Simulation summary

crystal; space group; theory; volume [Å³ per atom]
Co4Ag3; R-3m; EAM (force field); 13.9
trigonal La2Y3ScSe9; #156; DFT-r2SCAN; 27.5